{"compound": "AlN(0001), with three F for every four top Al atoms, after replacing 1.0 N per nm² by 3 F each", "system": "reaction N(surface) + 3 HF(g) → 3 F(surface) + NH3(g), 1.00 nm² surface cell", "method": "r2SCAN+rVV10", "remark": "not checked against measurements; a rebuilt layer, which a real surface needn't reach; the polar slab has an unscreened field", "mean ΔE_rxn from zero up to this coverage [eV]": -4.58}
{"compound": "hexagonal La2O3(0001), clean at the outset, after O→F exchange of 3.3 O per nm² with 2 F per O removed", "system": "reaction O(surface) + F2(g) → 2 F(surface) + 1/2 O2(g), 1.20 nm² surface cell", "method": "HSE06//r2SCAN+rVV10", "remark": "not checked against measurements; a rebuilt layer, which a real surface needn't reach", "mean ΔE_rxn from zero up to this coverage [eV]": -6.47}